Simulation summary

We ran r2SCAN on a W atom (bonded to 2 O at 2.05 to 2.07 Å and 6 W at 2.69 to 3.23 Å; bonded to the added O; in the electrode's outer plane that the polarization points towards) at interstitial O (1.9 Å into the orthorhombic Hf0.5Zr0.5O2 from the electrode's outer plane that the polarization points towards) in a stack of orthorhombic Hf0.5Zr0.5O2 between W(001) electrodes with 6.0 more O per nm² (remark: one small model of the interface; the stack has a lower, rebuilt form; includes a wider rearrangement of the stack) and found that its Bader charge of W (ground state) is 0.83 e.
We ran HISS on a vacancy on the Si site near the interface of the Hf₀.₅Zr₀.₅O₂/SiO₂ layers on Si(001) (1.7 Å into the Si from interface 1, the upper (001) face of Si against SiO2, at a site bonded to 4 Si) (remark: one site in one model; a metastable level in HSE06; a nearby site is lower; a lower state of another sort isn't counted; the defect moves or rebonds away from this site; includes a wider rearrangement of the stack; the same calculation in HSE06 missed its lab check) and found that its transition level above valence band of Si (+2/+1) is 0.01 eV and its transition level above valence band of Si (+1/0) is 0.16 eV.
When a Ga atom (bonded to 4 O; 2.48 Å from the defect) at interstitial H (charge +1; as a hydroxyl; nearest metals Ga at 2.4 Å, Zn at 2.5 Å, Ga at 2.5 Å, Ga at 2.6 Å and Zn at 3.3 Å) in amorphous Ga-Zn oxide (Ga:Zn = 2:1) is calculated with HSE06 on r2SCAN geometries (remark: such values missed their lab check; a learned potential made the glass; the sign means little, as η is near 1), the quadrupole coupling C_Q of ⁷¹Ga is -11.3 MHz.
We ran HSE06 ΔSCF on r2SCAN geometries on a Ga atom (neighbours O at 1.84, 1.85, 1.90 and 2.11 Å; H at 1.76 Å; nearest metal Ga at 2.88 Å; 1.76 Å from the defect) at interstitial H (charge -1; as H on metal; nearest metals Ga at 1.8 Å, In at 1.9 Å, In at 3.0 Å, In at 3.6 Å and In at 3.7 Å) in amorphous In-Ga oxide (In:Ga = 1:1) (remark: not checked against measurements; a learned potential made the glass; usually not the lowest form at this charge; includes a lasting rearrangement of the glass; without the cell's charged background, about 0.2 eV higher per unit of positive charge) and found that its core-level Ga 2p binding-energy shift (relative to its element's mean in the defect-free film) is 0.16 eV.
We ran LAK on r2SCAN geometries on an O atom (bonded to 2 In and 2 Zn; 3.47 Å from the defect) at interstitial H (charge -1; as a hydroxyl; nearest metals Zn at 2.5 Å, Zn at 2.6 Å, Zn at 2.7 Å, In at 2.9 Å and Zn at 3.2 Å) in indium zinc oxide (amorphous, 1 In per 1 Zn) (remark: such values missed their lab check; a learned potential made the glass; it may ionize in a larger cell; metals trap two of the electrons, and in HSE06 such forms are almost never as stable as charge +1) and found that its quadrupole coupling C_Q of ¹⁷O is -1.59 MHz.
We ran r2SCAN+rVV10//rev-vdW-DF2 on H2 adsorbed on Si-terminated IrSi(011) (axes b < a < c) precovered with 7.6 Si per nm² (1.57 nm² cell) (remark: the same calculation in rev-vdW-DF2 missed its lab check on clean surfaces) and found that its adsorption energy (negative if bound) is -0.08 eV and its change in adsorption energy from the clean surface (positive if weaker) is -0.01 eV.
When an O atom (bonded to 2 Ga and 1 Zn; 3.83 Å from the defect) at interstitial H (charge -1; as H on metal; nearest metals Zn at 1.6 Å, Zn at 1.8 Å, Zn at 2.6 Å, Ga at 2.9 Å and Ga at 3.4 Å) in a-In–Ga–Zn–O with cation ratio In:Ga:Zn = 1:3:6 is calculated with r2SCAN (remark: such values missed their lab check; a learned potential made the glass; usually not the lowest form at this charge; includes a lasting rearrangement of the glass), the quadrupole coupling C_Q of ¹⁷O is 5.97 MHz and the field-gradient asymmetry η is 0.24.
We ran r2SCAN+rVV10 on a C atom (in C7H11NZr; bonded to 3 H and N; one of 2 alike) of the adsorbed product of the step O-H* + O-Zr(C5H5)(NMe2)2* → (O)2Zr(C5H5)(NMe2)* + HNMe2 (earlier: ZrCp(NMe2)3 binds at O-H and loses NMe2 as HNMe2) on hydroxylated m-HfO₂(1̄11) slab with 2.3 singly coordinated and 2.3 bridge-bonded OH groups per nm² of surface (coverage 0.76 per nm²) (remark: the product may have lower forms) and found that its shortest bond length C-H is 1.09 Å, its longest bond length C-H is 1.10 Å, its bond length C-N is 1.47 Å and its height above the adsorbate-free surface's top heavy atom is 1.4 Å.
We ran LAK on r2SCAN geometries on a Ga atom (bonded to 4 O at 1.85 to 1.87 Å) in amorphous Ga-Zn oxide (Ga:Zn = 1:1) (defect-free, quenched sample 5) (remark: such values missed their lab check; a learned potential made the glass) and found that its quadrupole coupling C_Q of ⁷¹Ga is 7.1 MHz.
When vacant O site in amorphous Ga₂O₃ (180-atom sample no. 5) is calculated with r2SCAN + transition-state theory (remark: a learned potential made the glass; not checked against measurements), the log10 of the diffusivity's Arrhenius prefactor in cm²/s (charge +2, 100 to 400 °C) is 0.4.
We ran PBEsol on HSE06 geometries on a hydrogen interstitial next to a substitutional sulfur impurity at the arsenic site (Hᵢ–S_{As}) in ZB gallium arsenide (charge +1, spin 1/2, about C3v symmetry, nucleus: As with 4 Ga at 2.42 to 2.46 Å, 3.64 Å from the atom with the most spin, mean of 3 alike) (remark: this charge is never the stable one) and found that its quadrupole coupling eQVzz/h of ⁷⁵As is 10.2 MHz and its net spin on the atom (in its Voronoi cell) is 0.007 electrons.
When the elementary step CH₃OH* → CH₂OH* + H* on the Ru(101̄5) surface precovered by 1.2 chd nm⁻² (1.69 nm² cell, chd: 1,3-cyclohexadiene) is calculated with RPBE//rev-vdW-DF2 (remark: the clean surface's cell may differ in width), the energy of the transition state less that on the clean surface, both relative to the gas is 0.52 eV.
We ran PBEsol (partly with r2SCAN force constants) + T-matrix and Boltzmann transport on a substitutional gold impurity at the silicon site (Au_{Si}) in zincblende GeSi in F4̄3m, cubic (ordered model, charge +1, no free-carrier scattering) (remark: the same calculation in r2SCAN missed its lab check on dopants that give free carriers; rough, as its electronic state depends on the k-points; the real, disordered material conducts heat much less well; the force constants are rough) and found that its threshold defect concentration (lowering the lattice thermal conductivity at 300 K by 10%) is 2.6e+17 cm⁻³ and its threshold defect concentration (lowering the lattice thermal conductivity at 300 K by 50%) is 8.1e+18 cm⁻³.
When Si on Hf's site near the interface of HfO2 on Si(001) (2.4 Å into the amorphous HfO2 from interface 2, the lower (001) face of Si against HfO2, at a site bonded to 7 O) is calculated with HSE06 (remark: one site in one model), the net spin moment (charge state 0) is 0.00 μB, the length of the Si atom's shortest bond, to O (charge state 0) is 1.637 Å and the intrinsic atomic orbital (IAO) charge of the Si atom (charge state 0) is 1.72 e.
We ran ωB97M-V//r2SCAN+rVV10 with a CCSD(T) cluster correction on the reaction Ga(CH3)3(g) + H* → Ga(CH3)2* + CH4(g) (exchange with a surface group; the two bonds swap partners) at a surface Si atom on H-covered Si(111) (1.15 nm² cell) (remark: not checked against measurements) and found that its adsorption energy before reaction (negative if bound) is -0.42 eV, its reaction energy (from the separated reactants to the separated products) is -0.93 eV, its reaction energy (from the separated reactants to the adsorbed products, before desorption) is -1.08 eV and its desorption energy of the gaseous product is 0.16 eV.
When the reaction O(surface) + 2 HCl(g) → 2 Cl(surface) + H2O(g) on originally bare (0001) face of alpha-Al₂O₃ with 2.9 oxygen atoms removed per square nanometer and 2 Cl put in place of each (1.37 nm² cell) is calculated with rev-vdW-DF2//r2SCAN+rVV10 (remark: not checked against measurements; a rebuilt layer, which a real surface needn't reach), the mean reaction energy (from zero up to this coverage) is -1.63 eV and the mean reaction energy (from 0.7 per nm² up to this coverage) is -1.61 eV.
We ran r2SCAN on an O atom (bonded to 2 In and 1 Ga; 2.57 Å from the defect) at interstitial H (charge -1; as H on metal; nearest metals In at 1.9 Å, In at 2.0 Å, Zn at 2.7 Å, Ga at 2.9 Å and In at 3.4 Å) in a-In–Ga–Zn–O with cation ratio In:Ga:Zn = 3:1:1 (remark: not checked against measurements; a learned potential made the glass; usually not the lowest form at this charge; without the cell's charged background, about 0.2 eV higher per unit of positive charge; with the core hole its sign may differ) and found that its initial-state O 1s binding-energy shift (relative to its element's mean in the defect-free film) is -0.44 eV and its initial-state O 1s binding-energy shift (relative to the same atom without the defect) is -0.17 eV.
When the protonolysis reaction InHCl₂(g) + H₂(g) → InH₂Cl(g) + HCl(g) is calculated with ωB97X-D3(BJ), the reaction entropy at 298 K and 1 bar is 20.3 J/(mol K) and the zero-point contribution to the reaction enthalpy is 3.9 kJ/mol.
When a substitutional titanium impurity at the silicon site next to a substitutional carbon impurity at the silicon site (Ti_{Si}–C_{Si}) in beta-silicon nitride (net spin 1 μB at charge +1 and 0 μB at charge 0, in a metastable form at charge +1) is calculated with HSE06 (remark: from an extrapolated curve; such barriers missed their lab check, and real ones can be far lower), the classical capture barrier from the configuration-coordinate curves (hole capture at charge 0) is 0.13 eV and the Marcus capture barrier (hole capture at charge 0) is 0.14 eV.
When the gas-phase protolysis TaH3Cp2 + N2H4 → TaH2(NH2NH)Cp2 + H2 is calculated with ωB97X-D3(BJ), the Ta-H distance (reacting bond in the first reactant) is 1.77 Å, the Ta-H Mayer bond order (reacting bond in the first reactant) is 0.92, the Hirshfeld charge on the Ta in the first reactant is 0.25 e, the H-N distance (reacting bond in the second reactant) is 1.02 Å and the H-N Mayer bond order (reacting bond in the second reactant) is 0.99.
We ran harmonic transition-state theory on RPBE//rev-vdW-DF2 on the elementary step SiH₃Cl* → SiH₃* + Cl* on NbSi₂(101̄2) (Si termination) with CH₃ pre-adsorbed at 7.8 per nm² (1.53 nm² cell) (remark: the barrier may be too high, as the path starts above the reactants' lowest state; the surface itself rearranges; the layer rearranges into a higher form than its reference, and a lower one may exist; may include a further rebuilding of the surface; the barrier may be too low, as DFT didn't follow the whole path) and found that its log10 of the reaction probability per collision from the gas (300 °C, if the layer doesn't block it) is -19.3.
When the reaction cyclo[CH(SiI)CHCHCHCH]* → cyclo[CH(Si)CHCHCHCH]* + I* on Si/Ti-terminated C54-TiSi2(131) (axes a < b < c) is calculated with r2SCAN+rVV10//rev-vdW-DF2 (remark: not checked against measurements), the reaction energy (each species adsorbed separately) is -0.89 eV.
We ran HISS on a Si vacancy with added H near the interface of SiO₂ on the polar faces of 4H-SiC (0.7 Å into the 4H-SiC from interface 1, the Si face, (0001), of 4H-SiC against SiO2) (remark: one site in one model; includes a wider rearrangement of the stack; its rebonding leaves an atom further out short of a bond; a broken-symmetry spin state; not checked against measurements) and found that its binding energy (positive if bound) relative to a free H atom (charge -1 before and after) is 4.19 eV.
When a scandium vacancy next to a substitutional hafnium impurity at the scandium site (V_{Sc}–Hf_{Sc}) in cubic scandium oxide in Ia3̄, cubic (in the lowest form on its migration path) is calculated with r2SCAN (remark: not checked against measurements), the lowest principal value of the elastic dipole (positive if it expands the crystal) (charge -2, Fermi level at the valence band top) is 6.2 eV, the middle principal value of the elastic dipole (positive if it expands the crystal) (charge -2, Fermi level at the valence band top) is 6.6 eV and the highest principal value of the elastic dipole (positive if it expands the crystal) (charge -2, Fermi level at the valence band top) is 14.4 eV.
When a Ga dangling bond (backed by two As and one O) with Si in place of the Ga near the interface of Al2O3 on Ga-terminated GaAs(001) (0.5 Å into the GaAs from interface 2, the lower cation-terminated (001) face of GaAs against Al2O3) is calculated with HISS (remark: one site in one model; shallow levels aren't counted), the stable charge with the Fermi level at the VBM of GaAs is 1 e and the stable charge with the Fermi level at the CBM of GaAs is 0.00 e.
We ran HISS on a substitutional gallium impurity at the zirconium site (Ga_{Zr}) in baddeleyite (zirconia) (net spin 2 μB at charge +1 and 1 μB at charge 0, in a metastable form at charge 0) (remark: the same atoms are lower as another defect) and found that its mass-weighted displacement ΔQ between the charge states (+1/0) is 4.52 amu^½ Å and its largest displacement of an atom between the charge states (+1/0) is 0.43 Å.
We ran r2SCAN on an O atom (bonded to 2 In and 2 Ga; to 1 In and 2 Ga without the defect; 3.41 Å from the defect) at an O vacancy holding one H (charge -1; as H on metal; the missing O was bonded to 1 In, 2 Ga and 1 Zn; nearest metals Zn at 2.1 Å, In at 2.2 Å, Ga at 2.2 Å, Ga at 2.8 Å and Zn at 3.1 Å) in a-In–Ga–Zn–O with cation ratio In:Ga:Zn = 1:4:1 (remark: such values missed their lab check; a learned potential made the glass; it may ionize in a larger cell; metals trap two of the electrons, and in HSE06 such forms are almost never as stable as charge +1) and found that its quadrupole coupling C_Q of ¹⁷O is 3.70 MHz and its field-gradient asymmetry η is 0.52.
When the reaction Zr(CH3)2Cp2* → Zr(CH3)2(Cp)* + (Cp)* on Si-terminated ZrSi2(021) (axes c < a < b) is calculated with harmonic transition-state theory on optB88-vdW//rev-vdW-DF2 (remark: the same calculation in rev-vdW-DF2 missed its lab check on barriers; the path may rise further; only an estimate, as no saddle converged), the log10 of the forward rate constant in s⁻¹ (200 °C) is -10.1, the log10 of the forward rate constant in s⁻¹ (300 °C) is -6.1, the log10 of the forward rate constant in s⁻¹ (400 °C) is -3.4, the log10 of the backward rate constant in s⁻¹ (300 °C, per site at unit coverages) is -9.2 and the log10 of the reaction probability per collision from the gas (300 °C) is -14.1.
When the aqueous cleavage of the Mo-O bond of MoO2(OH)-OMoO2OH (a cluster model of MoO3) by HO2⁻ (keeping its O-O bond) (3 further explicit waters, etchant at 1 mol/L, a path on which the metal first binds the new group) is calculated with ωB97M-V/SMD//B3LYP-D4 (remark: this method missed its lab check; the change with temperature is unreliable; the metal has fewer neighbors than in many solids, so may react far more easily than its film; the metal may hold too few waters; ωB97M-V's barriers on metals are below measured ones; forms with a further bridge, which can be much lower, were left out), the Gibbs energy barrier at 80 °C (largest rise from the reactants or any minimum reached first) is 50.5 kJ/mol and the log10 of the Eyring rate per bond in s⁻¹ (80 °C, 1 mol/L of etchant) is 5.4.
When the etch step (*Ge)2(*GeF)GeF + HCl(g) → (*Ge)2GeClF + *GeHF (HCl breaking the Ge-Ge dimer bond) on Ge(100)-(2×1), with one F on each dimer atom (1.28 nm² cell) is calculated with r2SCAN+rVV10 (remark: its k-points omit Γ, so the gap may be too wide), the highest occupied level of the slab (before the step, relative to vacuum) is -7.30 eV and the lowest unoccupied level of the slab (before the step, relative to vacuum) is -5.94 eV.
We ran RPBE ΔSCF on r2SCAN+rVV10 geometries on a surface Ta atom (bonded to 10 Ta, and to B of the adsorbate; level with the adsorbate-free surface's top heavy atom) beside the adsorbed product of the step BCl3 → BCl2* + Cl* on clean (110) surface of tantalum (coverage 0.81 per nm²) (remark: its lab check passed, but had no case like this; the product may have lower forms) and found that its core-level Ta 4f7/2 binding energy (from the Fermi level, calibrated to one measured line) is 21.93 eV and its core-level Ta 4f7/2 binding-energy shift (relative to the substrate's own line) is 0.36 eV.
We ran r2SCAN on wurtzite GaN with Gd on 33.3% of the cation sites ((0001) film at -1% biaxial strain, one quasi-random Ga32Gd16N48 cell, uniform polarization reversal through the layered hexagonal structure) (remark: the same calculation in r2SCAN+rVV10 missed its lab check; real films switch at far lower fields) and found that its intrinsic coercive field from the path's steepest slope (forward) is 32.5 MV/cm and its intrinsic coercive field from the path's steepest slope (backward) is 32.7 MV/cm.